Mg$_7$In intermetallic (Fm-3m)
functional: hybrid DFT (HSE06)
atomic volume: 22.8 A^3/atom

BaO$_6$S$_2$ (R3)
functional: rVV10
atomic volume: 19.6 A^3/atom

ordered HgS$_{0.75}$Se$_{0.25}$ (Pmn2$_1$)
functional: Stillinger-Weber (force field)
atomic volume: 25.8 A^3/atom

TaVNi6 (Cmmm)
functional: DFT-LDA
atomic volume: 11.1 A^3/atom

Rb$_2$PbCd$_2$Se$_4$ (rubidium lead cadmium selenide) (C2/m)
functional: DFT (r2SCAN)
atomic volume: 31.6 A^3/atom

Ta4Nb4CoRu (Cmmm)
functional: r2SCAN+rVV10
atomic volume: 16.7 A^3/atom

Ba$_3$Ga$_2$Pd$_3$SiZn$_3$ (Cm)
functional: DFT (PBEsol)
atomic volume: 23.5 A^3/atom

Ge$_2$HfO$_8$Pb (Cmm2)
functional: DFT (PBEsol)
atomic volume: 11.3 A^3/atom

LiCuIn$_2$Te$_4$ (lithium copper indium telluride) (I-42m)
functional: TM
atomic volume: 30.7 A^3/atom

Mg3Pb4S7 (R-3m), +0.75% uniaxial strain along [0001]
functional: PET-MAD-S 1.6 (machine-learned potential)
atomic volume: 22.7 A^3/atom

BrCl$_5$InLi$_2$Rb (P1)
functional: DFT (r2SCAN)
atomic volume: 28.7 A^3/atom

L12 ScIr3 (Pm-3m)
functional: mBEEF
atomic volume: 14.6 A^3/atom